{"formula": "HfGaGe", "sg": "Cmcm", "case": "(0 1 0) surface", "xc": "DFT-r2SCAN", "remark": "on (010), C next to Hf, H to Ge and Hf", "barrier to splitting adsorbed CH4 in r2SCAN [eV]": 1.57, "barrier to splitting gaseous CH4 in r2SCAN [eV]": 1.506, "energy of CH4's fragments side by side in r2SCAN [eV]": 1.46, "transition-state energy for splitting CH4 in r2SCAN [eV]": 1.51}
{"formula": "BaSr3Zr4O12", "sg": "Pm", "xc": "DFT-r2SCAN", "volume [Å³/atom]": 14}
{"formula": "Bi3O2S3", "sg": "I4/mmm", "case": "interstitial C", "xc": "the study of a defect (r2SCAN+rVV10, against HSE06's band edges)", "defect's formation energy in mid-gap, under the growth that favours it [eV]": 2.36, "interstitial's formation energy in mid-gap, from its element [eV]": 1.77}
{"formula": "MgAg4In", "sg": "C2/m", "xc": "DFT-r2SCAN", "bulk modulus [GPa]": 86}
{"formula": "Zr35Ti36IrAl36", "sg": "R-3m", "xc": "DFT-r2SCAN", "energy of formation [eV/atom]": -0.4}
{"formula": "Hf4ZrMnSb2", "sg": "I4/mcm", "case": "(1 1 0) surface", "xc": "DFT-r2SCAN", "surface energy [J/m2]": 1.3}
{"formula": "Ba4SnS5", "sg": "R-3m", "xc": "DD-r2SCANH with spin-orbit coupling", "theoretical band gap [eV]": 2.5}
{"formula": "InAlO3", "sg": "P63/mmc", "case": "neutral aluminum vacancy defect (Vac_Al)", "xc": "DFT-r2SCAN", "change of the net moment by a vacancy [μB]": 3}
{"formula": "calcium-ferrite-type CaGa2O4", "sg": "Pnma", "case": "(001) surface", "xc": "r2SCAN+rVV10", "surface energy [J/m2]": 1.6}
{"formula": "Mg2CdSeS2", "sg": "Cmc21", "case": "copper-on-magnesium substitution (Cu_Mg)", "xc": "the study of a defect in DD-RSH-CAM (with r2SCAN+rVV10's lattice and size correction)", "defect's donor level by DD-RSH-CAM, below the conduction-band bottom [eV]": 3.74, "defect's acceptor level by DD-RSH-CAM, above the valence-band top [eV]": 2.99, "defect's deepest level by DD-RSH-CAM, from the nearer band edge [eV]": 1.29}
{"formula": "Ag2Zn(CO3)2", "sg": "R-3", "case": "In on C's site", "xc": "r2SCAN, against HSE06's band edges", "defect's acceptor level, above the valence-band top [eV]": 1.66, "defect's deepest level, from the nearer band edge [eV]": 1.47}
{"formula": "thortveitite-type indium germanate", "xc": "DFT-r2SCAN", "theoretical band gap [eV]": 2.8, "measured": "band gap 4.43 eV"}
{"formula": "boron carbide", "sg": "Cm", "case": "chlorine interstitial defect (Cl_i)", "xc": "r2SCAN, against HSE06's band edges", "defect's donor level, below the conduction-band bottom [eV]": 0.76, "defect's acceptor level, above the valence-band top [eV]": 3.04, "defect's deepest level, from the nearer band edge [eV]": 0.76}
{"formula": "Ag2SiSe2S", "sg": "Cmc21", "xc": "r2SCAN+rVV10", "flatness of the equilibrium shape": 1.63, "share of the equilibrium shape on its main form of face [%]": 42, "mean surface energy of the equilibrium shape [J/m²]": 0.349}
{"formula": "BaCa2Pd", "sg": "Cmcm", "xc": "r2SCAN+rVV10", "net moment [μB/atom]": 0.0}
{"formula": "AsTeS5", "sg": "P1", "xc": "r2SCAN+rVV10", "remark": "no self-trapped carrier was found", "hole self-trapping energy [eV]": 0.00}
{"formula": "Hf7TiO16", "sg": "P-1", "case": "(1 1 -3) surface", "xc": "DFT-r2SCAN", "remark": "with the H2O split", "adsorption energy of H2O on a metal or metalloid ion [eV]": -1.94, "adsorption energy of H2O on a metal or metalloid ion less that of NH3 [eV]": -0.40}
{"formula": "La3RhSe2", "sg": "I4/mmm", "case": "(001) surface", "xc": "RPBE", "adsorption energy of N by RPBE [eV]": 0.89}
{"formula": "YGaTeO6", "sg": "P-31c", "xc": "DFT-r2SCAN", "shear modulus [GPa]": 78, "Young's modulus [GPa]": 202}
{"formula": "gold", "case": "(3 3 1) surface", "xc": "DFT-r2SCAN", "work function [eV]": 5.0, "measured": "Au (Fm-3m): work function 5.22 eV"}
{"formula": "Ta7Cr", "sg": "R-3m", "xc": "DFT-r2SCAN", "energy of formation [eV/atom]": 0.1}
{"formula": "Sc6S5", "sg": "R-3m", "xc": "DFT-r2SCAN", "shear modulus [GPa]": 54, "Young's modulus [GPa]": 136}
{"formula": "SrGe(PO4)2", "sg": "C2/m", "xc": "r2SCAN, with faces that a learned potential relaxed and DFT didn't", "formation energy of a 5 nm particle, from slabs that a learned potential relaxed and DFT didn't [eV per atom]": -2.455}
{"formula": "CaFe4Al8", "sg": "I4/mmm", "xc": "DFT-r2SCAN", "energy of formation [eV/atom]": -0.3}